{"formula": "LiSr₂AgO₄", "sg": "#123", "xc": "PET-OMat-S+D3(BJ) (machine-learned potential)", "remark": "without LO-TO splitting", "highest zone-center phonon [cm⁻¹]": 561}
{"formula": "ordered AlP₀.₅As₀.₅", "sg": "#156", "xc": "DFT-r2SCAN", "calculated smallest direct gap [eV]": 2.471}
{"formula": "LaRhGe", "sg": "#109", "xc": "DFT-PBEsol", "density of states within about 0.2 eV of the Fermi level [states/eV per atom]": 0.625, "shear modulus (Hill average) [GPa]": 18.25, "Young's modulus (Hill average) [GPa]": 51.76, "elastic constant C11 [GPa]": 140.9, "elastic constant C12 [GPa]": 65.91, "elastic constant C13 [GPa]": 99.90}
{"formula": "HfV₃N₂", "sg": "#38", "case": "lattice fixed to that of HfZr₃N₂", "xc": "DFT-r2SCAN", "remark": "doubtful", "lowest optical phonon at the zone centre (negative if imaginary) [cm⁻¹]": -150.2}